Simulation summary

We ran HSE06 ΔSCF on r2SCAN+rVV10 geometries on a C atom (in C4H12N, which has no bond to the surface; bonded to 3 H and C; one of 2 alike) of reacted HNEt2 (turned into C4H12N (with H from the slab, with no bond to the surface)) on α-cristobalite SiO2(101) surface with 4.9 single silanol groups per nm² (0.61 nm⁻² coverage) (remark: not checked against measurements; other products may be lower) and found that its core-level C 1s binding-energy shift (relative to C bonded to 3 H and C in gaseous HNEt2) is 0.39 eV.